Simulation summary

- As4 Cr3 Fe1 [Pm, #6], spin polarisation off: r2SCAN cell volume per atom 13.8 Å^3/atom
- Pm-3m SrTiO3 (100) with an I-42m Cu2CdSiTe4 (001) overlayer: r2SCAN+rVV10 with HSE06 band edges valence band step from SrTiO3 to Cu2CdSiTe4 1.75 eV, conduction band step from SrTiO3 to Cu2CdSiTe4 -0.444 eV
- P41212 Ti5Si4 (001) on I4/mmm Ba2SnO4 (001): r2SCAN+rVV10 minimum interfacial distance 1.71 Å, interface dipole 2.76 eV
- P63/mmc Os(10-10) on C2/c CaAl4O7(100): r2SCAN+rVV10 (remark: this method failed a lab check: work of separation) ideal work of separation (W_sep) 1.45 J m-2
- phosphorene/WSTe bilayer: HSE06 with r2SCAN's spin-orbit shift theoretical energy gap of WSTe 1.65 eV, theoretical energy gap of phosphorene 1.55 eV
- I4/m Ti5Se4 (110)/I4/mmm Li2CN2 (100) stack: r2SCAN+rVV10 with HSE06 band edges (remark: this method failed a lab check: a barrier's change between two metals on one substrate) Schottky barrier height for electrons 1.84 eV, Schottky barrier height for holes 3.07 eV
- ScOBr on WSe2: r2SCAN+rVV10 E_bind 12.3 meV/Å², interlayer distance 3.55 Å, interface dipole -0.0622 eV
- Fm-3m Be2C (111) on F-43m SiC (111)B: r2SCAN+rVV10 ideal work of separation (W_sep) 2.70 J m-2, minimum interfacial distance 1.75 Å, interface dipole 0.133 eV
- R-3 NiTiO3(0001) on F-43m AlSb(111)A, fit 2: r2SCAN+rVV10 ideal work of separation (W_sep) 1.70 J m-2, minimum interfacial distance 1.82 Å, interface dipole -1.06 eV
- Cd1 Cs1 La1 Se3 [Cmcm, #63]: r2SCAN+rVV10 shear modulus 15 GPa, elastic modulus 36 GPa
- Fm-3m MgS (100) with a C2/m SrBi2O4 (100) overlayer: r2SCAN+rVV10 with HSE06 band edges valence band step from MgS to SrBi2O4 -0.624 eV, conduction band step from MgS to SrBi2O4 -0.925 eV
- Al0.7Ca0.3O1.35/GaN: r2SCAN with hybrid band edges (remark: a learned potential made the glass; this method failed a lab check: barrier for electrons) conduction band offset (Al0.7Ca0.3O1.35 relative to GaN) 2.31 eV